Calculated properties

r2SCAN on r2SCAN+rVV10 geometries predicts that a Si atom (bonded to N and 3 C; one of 2 alike) of intact adsorbed SiMe3(NHSiMe3) on pristine (-111) facet of m-ZrO2 (surface coverage 0.75 nm⁻²) (remark: at best metastable, as a reacted form is lower) has an atoms-in-molecules (AIM) charge on Si in the ground state of 2.85 e, a Si Bader charge (core-hole state, incl. hole charge) of 2.08 e, an adsorbate Bader electron gain in the core-hole state (overstates charge transfer) of 0.12 and a spread of initial-state Si 2p3/2 binding-energy shifts over like sites (maximum minus minimum) of 0.20 eV.
transition-state theory on r2SCAN+rVV10 gives tricarbonyl(trimethylenemethane)ruthenium adsorbed on a full inhibitor layer of CF3COOH (bound by CF3COOH + NH2* → C2O2F3* + NH3; 3.4 per nm²), less one molecule per cell, on amorphous Si3N4 with 4.3 NH2 and 4.3 NH per nm² (1.16 nm² cell) (remark: not checked against measurements; one patch of a glass that a learned potential made; the slab has a lower form; with estimated vibrations) an Arrhenius activation energy Ea,des for desorption of the intact molecule, T = 250 °C of 0.66 eV, a log10 of the pre-exponential factor for molecular desorption in s⁻¹ at 250 °C of 17.6, a log10 of the molecular desorption rate constant in s⁻¹ at 150 °C of 9.7, a log10 of the molecular desorption rate constant in s⁻¹ at 250 °C of 11.2 and a log10 of the molecular desorption rate constant in s⁻¹ at 350 °C of 12.2.
transition-state theory on optB88-vdW//r2SCAN+rVV10 gives the reaction O-H* + B2H6 → O-BH2* + BH3* + H2 (with further changes of bonds) on methylated amorphous SiO2 (a model of SiOCH), with 2.8 Si-CH3 and 1.4 OH per nm² (1.45 nm² cell, gas at 10 Pa) (remark: r2SCAN+rVV10 missed its lab check on sticking probabilities; one patch of a glass that a learned potential made; other bonds change too; the slab may have a lower form) a log10 of the site-normalized net reaction rate in s⁻¹ at 150 °C, with competing channels neglected of -6.8, a log10 of the site-normalized net reaction rate in s⁻¹ at 250 °C, with competing channels neglected of -5.2, a log10 of the site-normalized net reaction rate in s⁻¹ at 350 °C, with competing channels neglected of -4.2 and a log10 of the site-normalized net reaction rate in s⁻¹ at 450 °C, with competing channels neglected of -3.4.
optB88-vdW//r2SCAN+rVV10 predicts that (benzene)(1,3-cyclohexadiene)ruthenium adsorbed on a full inhibitor layer of (dimethylamino)trimethylsilane (bound by SiMe3(NMe2) → SiC5H14N* + ½ H2; 1.9 per nm²), less one molecule per cell, on bare Ru(0001) (1.57 nm² cell) (remark: not checked against measurements) has a molecular E_ads, negative for exothermic adsorption of -1.75 eV.
HSE06 on r2SCAN geometries predicts that a Zn atom (bonded to 4 O; 2.94 Å from the defect) at an O vacancy holding one H (charge +1; as H on metal; the missing O was bonded to 2 In and 2 Zn; nearest metals Zn at 1.9 Å, In at 2.1 Å, In at 2.3 Å, Zn at 2.9 Å and Zn at 3.5 Å) in amorphous In-Zn oxide (In:Zn = 1:2) (remark: such values missed their lab check; a learned potential made the glass; the sign means little, as η is near 1) has a ⁶⁷Zn quadrupole coupling constant (C_Q) of -28.4 MHz.
r2SCAN on HSE06 geometries gives N on O's site in InGaZnO4 (P2/m) (Ga and Zn ordered in rows, charge +1, spin 1, on the O site with 2 Ga and 2 Zn at a mean 1.99 Å, about Cs symmetry, nucleus: O with 1 Zn at 1.97 Å and 3 In at 2.17 to 2.18 Å, 2.84 Å from the atom with the most spin, mean of 2 alike) (remark: this charge is never the stable one) an eQV_zz/h at the ¹⁷O nucleus of -1.29 MHz and a site spin magnetisation (Voronoi-cell integration) of 0.089 electrons.
B2GP-PLYP-D3(BJ)//ωB97X-D3(BJ) predicts that the gas-phase dissociative ionization e⁻ + TaF5(SMe2) → TaF4(SMe2)⁺ + F + 2 e⁻ (remark: not checked against measurements) has a thermochemical threshold at 0 K of 12.56 eV.
HSE06 hybrid DFT predicts that an O vacancy decorated with NH near the interface of amorphous HfO2 on amorphous InGa3Zn2O8 (z = 0.7 Å into amorphous InGa3Zn2O8, with z = 0 at interface 1) (remark: one site in one model; a nearby site is lower; a lower state of another sort isn't counted; a lower structure may be missing; not checked against measurements) has a NH binding energy referenced to the isolated radical (EF at the conduction band edge EC of amorphous InGa3Zn2O8, positive if favorable) of 3.95 eV.